Simulation summary

Crystal; Case; Functional; Remark; Result
β-Si3N4(0001) with 6.0 NH2 and 6.0 NH per nm²; "band of the Si-N stretch of NH2 bonded to Si (mixed with the motion of the slab's own bonds; 4 modes per cell) at the reacting site before the step Ru(chd)(CO)3 → Ru(chd)(CO)2* + CO (chd = 1,3-cyclohexadiene), 1.5 nm² cell"; r2SCAN+rVV10; such values missed their lab check in r2SCAN+rVV10; "intensity-weighted mean harmonic frequency 834 1/cm; harmonic frequency with H replaced by D 791 1/cm"
[WF5(H2O)]/[WF5(H2O)]⁻ redox pair in water; -; r2SCAN-D4/SMD//B3LYP-D4 with 12 explicit outer waters; "the method's mean absolute error on like measurements is 0.30 V; a species often fell apart among outer waters"; standard reduction potential on the SHE scale -0.42 V